L11 NiCu (R-3m, No. 166); WC; Fermi-level density of states 0.779 states/eV per atom; average Fermi velocity 3.878 10⁵ m/s